NiSi$_4$Ti [R$\bar{3}$m], Ti$_\text{Si}^{×}$ (7-fold site), calculated in a cell of 24 atoms
functional: DFT (PBEsol)
average outward displacement of the defect's nearest neighbors: 0.065 Å
largest host-atom relaxation distance: 0.377 Å

GaN$_4$ScY$_2$ [R3m], V$_\text{Y}^{×}$ (site 2 of 2), calculated in a cell of 32 atoms
functional: DFT (PBEsol)
average outward displacement of the defect's nearest neighbors: 0.132 Å
largest host-atom relaxation distance: 0.155 Å

CdSeTeZn [P3m1], V$_\text{Cd}^{×}$, calculated in a cell of 36 atoms
functional: DFT (PBE)
average outward displacement of the defect's nearest neighbors: -0.189 Å
largest host-atom relaxation distance: 0.212 Å

GeSi [Imm2], Ge$_\text{Si}^{×}$, (110)-oriented, in-plane biaxial strain of -1.2%, supercell size 32 atoms
functional: DFT (PBE)
average outward displacement of the defect's nearest neighbors: 0.043 Å
largest host-atom relaxation distance: 0.044 Å

As$_2$GaIn$_3$P$_2$ [Amm2], V$_\text{As}^{×}$ (next to 4 In), calculated in a cell of 32 atoms
functional: DFT (PBEsol)
average outward displacement of the defect's nearest neighbors: -0.379 Å
largest host-atom relaxation distance: 0.416 Å

GeSi$_9$ [Cm], V$_\text{Si}^{×}$ (site 1 of 9), calculated in a cell of 30 atoms
functional: DFT (PBE)
average outward displacement of the defect's nearest neighbors: -0.585 Å
largest host-atom relaxation distance: 2.113 Å

MoS$_8$W$_3$ [P$\bar{6}$m2], V$_\text{S}^{×}$ (site 3 of 4), calculated in a cell of 48 atoms
functional: PBE+D3(BJ)
average outward displacement of the defect's nearest neighbors: -0.046 Å
largest host-atom relaxation distance: 0.052 Å

hexagonal La$_2$O$_2$S, V$_\text{S}^{×}$, calculated in a cell of 30 atoms
functional: DFT (PBE)
average outward displacement of the defect's nearest neighbors: -0.003 Å
largest host-atom relaxation distance: 0.021 Å